Computed values

compound  case  theory  remark  result
ClF3 adsorbed on Si0.5Ge0.5(100)-(2×1), with one Cl on each dimer atom  coverage 0.82 per nm², intact  ωB97M-V//r2SCAN+rVV10  not checked against measurements; one random arrangement of the alloy; at best metastable, as a reacted form is lower in r2SCAN+rVV10  adsorption energy (negative if bound) -0.32 eV
amorphous 3:1:1 indium-gallium-zinc oxide  O atom (bonded to 3 In and 1 Ga at 2.06 to 2.32 Å), defect-free, quenched sample 5  r2SCAN  such values missed their lab check; a learned potential made the glass  quadrupole coupling C_Q of ¹⁷O -1.37 MHz; field-gradient asymmetry η 0.43
magnesium oxide (MgO)  Mn at the Mg position (MnMg), charge 0, spin 5/2, about Oh symmetry, nucleus: Mn with 6 O at 2.16 Å, part of the defect and with the most spin  HSE06  not checked against measurements  quadrupole coupling eQVzz/h of ⁵⁵Mn 0.00 MHz
α-quartz GeO$_{2}$  N–N defect pair (NO–NO), charge +1, spin 1/2, about C1 symmetry, nucleus: Ge with 3 O at 1.71 to 1.74 Å and 1 N at 1.92 Å, 2.72 Å from the atom with the most spin  PBEsol on HSE06 geometries  the isotropic part lacks core polarization  isotropic ⁷³Ge hyperfine coupling a 5.84 MHz; axial ⁷³Ge hyperfine coupling b (A∥ = a + 2b) 0.32 MHz
monoclinic P21/c ZrO$_{2}$ (001) sandwiched between O-terminated RuO$_{2}$(100) electrodes under short-circuit conditions  8 cation planes thick, clamped to the polar phase's lattice, twofold axis a along the polar phase's long axis, rutile RuO2 strained to fit the film, abrupt single-domain model  RPBE on r2SCAN+rVV10 geometries  not checked against measurements; an electrode reconstructed  out-of-plane electric field in the film (magnitude) 0.0 MV/cm
gallium nitride (GaN)  Mg–Zn defect pair (MgGa–ZnGa), charge 0, spin 1, about Cs symmetry, nucleus: Mg with 4 N at 2.02 to 2.09 Å, part of the defect, 2.09 Å from the atom with the most spin  DD-PBE0 on HSE06 geometries  probably depends on the cell's size  quadrupole coupling eQVzz/h of ²⁵Mg 7.87 MHz; net spin on the atom (in its Voronoi cell) 0.013 electrons
amorphous InGaZnO$_{4}$ surface model (OH coverage = 6.9 nm⁻²)  band of the symmetric Si-Cl stretch of Cl bonded to Si (mixed with the Si-Si stretch of Si bonded to three Cl and Si; the highest in wavenumber of 3 such; one mode per cell) at the reacting site before the step O-H* + O-Si(SiCl3)Cl2* → (O)2Si(SiCl3)Cl* + HCl (earlier: Si2Cl6 binds at O-H and loses Cl as HCl; SiCl3 = trichlorosilyl), 1.2 nm² cell  PBEsol  such values missed their lab check in r2SCAN+rVV10; one small patch, and a learned potential made the glass  harmonic wavenumber 593 cm-1
CO on the α-cristobalite SiO$_{2}$(101) facet with 4.9 OCH$_{3}$ moieties per nm²  coverage 0.61 per nm², intact  r2SCAN+rVV10  not checked against measurements; at best metastable, as a reacted form is lower in r2SCAN+rVV10  adsorption energy (negative if bound) -0.14 eV
clean Ir(111) surface  Si atom (bonded to 2 C and 2 Cl) of intact adsorbed SiMe2Cl2, coverage 0.98 per nm²  r2SCAN ΔSCF on r2SCAN+rVV10 geometries  not checked against measurements; at best metastable, as a reacted form is lower  core-level Si 2p3/2 binding-energy shift (relative to Si bonded to 2 C and 2 Cl in gaseous SiMe2Cl2, after adding the adsorbate-free surface's work function) -0.79 eV; initial-state part of the Si 2p3/2 shift (relative to Si bonded to 2 C and 2 Cl in gaseous SiMe2Cl2, after adding the adsorbate-free surface's work function) 1.03 eV; final-state (screening) part of the Si 2p3/2 shift (relative to Si bonded to 2 C and 2 Cl in gaseous SiMe2Cl2, after adding the adsorbate-free surface's work function) -1.82 eV
product complex of Sc(N(CH$_{3}$)$_{2}$)3 + HI → Sc(N(CH$_{3}$)$_{2}$)2I + HN(CH$_{3}$)$_{2}$ (gas-phase protolysis)  singlet  r2SCAN-D4//ωB97X-D3(BJ)  not checked against measurements  enthalpy at 298 K relative to the separated reactants -256.8 kJ/mol
2H-WS$_{2}$ (P63/mmc) with 6.25% of the S atoms replaced by Se (2.3×10²¹ cm⁻³)  bulk layered crystal, periodic array of neutral dopants, at the undoped r2SCAN+rVV10 lattice, no spin-orbit coupling  TASK on r2SCAN+rVV10 geometries  not checked against measurements  number of free carriers per dopant in the host's bands 0.00
C$_{2}$H$_{6}$ adsorbed on the clean In$_{0.5}$Ga$_{0.5}$As(110) surface  coverage 0.69 per nm², intact  r2SCAN+rVV10  this method missed its lab check; the alloy is an ordered stand-in  adsorption energy (negative if bound) -0.30 eV